## clean W(100) surface, one impact of a neutral 15 eV He atom, incident along the normal, on a line that passes 0.19 Å from W 1.5 Å below the top and 0.21 Å from W 4.7 Å below the top, slab at 0 K
r2SCAN molecular dynamics results
remark: not checked against measurements; one trajectory, not a mean
final number of broken substrate bonds: 0.00